First-principles data

[DFT-HSE06] ferroelectric orthorhombic HfO₂, pair made of a strontium-on-hafnium substitution and a carbon-on-oxygen substitution, in its lowest form at each charge (remark: the supercell may bias an open shell's anisotropy; not checked against measurements): (+1/0) charge transition level above the VBM at -1.5% hydrostatic volume change = 3.334 eV, (+1/0) charge transition level above the VBM at -2% biaxial strain in the (001) plane = 3.216 eV, thermodynamic transition level ε(+1/0) relative to the valence band maximum, uniaxial stress along [100] giving -1% strain = 3.283 eV